Computed values

r2SCAN+rVV10 run on a bilayer of GaSe-type GaInTe2 (Te-Ga-In-Te from the bottom) on GaSe-type GaInTe2 (Te-In-Ga-Te from the bottom) with its upper layer shifted 5/12 of the cell's long diagonal from AbbA AbbA stacking, sites lettered from the bottom, anions in capitals, AbbA BccB is at 1/3 (remark: not checked against measurements) finished: energy difference ΔE from the AbbA BccB stacking order = 12.05 meV per unit cell, d_int (distance between the layers' facing atomic planes) = 3.564 Å, out-of-plane potential difference (top minus bottom, in vacuum) = -31.5 mV
r2SCAN+rVV10 run on bilayer of GaSe-type Ga2SSe (S-Ga-Ga-Se from the bottom) in AbbA CaaC stacking, stacking written from the bottom layer up, anion sites capitalized (remark: not checked against measurements) finished: energy difference ΔE from the AbbA BccB stacking order = 1.96 meV per unit cell, out-of-plane potential difference (top minus bottom, in vacuum) = 435.1 mV, net number of electrons transferred per unit area from the lower layer to the upper layer = -0.20 ×10¹² cm⁻²